DFT results

WGeO4 in Pnna, orthorhombic, +1% biaxial strain in the (001) plane / sX-LDA / theoretical band gap E_g 1.6 eV
C10H4Cl2N2S in P-1, triclinic / evGW0@PBEsol / theoretical band gap E_g 3.6 eV